Simulation summary

Crystal; Space group; System; Functional; Density of states within about 0.4 eV of the Fermi level [states/eV per atom]
TiW7; Im-3m; Hf substituting for Ti, 1 in 4; r2SCAN meta-GGA; 0.427
N5TiZr4; R-3m; Hf substitutional on Zr (site 2 of 2), 8.33% Hf; r2SCAN meta-GGA; 0.349